Compound; Space group; Case; Theory; Result
rock-salt LuS; Fm-3m; -3% biaxial strain in the (110) plane; rSCAN; "energy relative to the unstrained cell 22.61 meV/atom; mean in-plane stress, positive in tension -6.618 GPa"
tetragonal AlAs₆In₅; P4̄m2, tetragonal; at 6 GPa; AM05; hole mass (harmonic mean over directions) 0.085 m_e